Calculated properties

Compound; Symmetry; Case; Functional; Atomic volume [Å³/atom]
cubic ordered Mg0.75Zn0.25Te; #221; -; PBEsol; 25.2
trigonal TiSiC2; #156; biaxially strained by +2.4% in the (0001) plane; RPBE; 12.3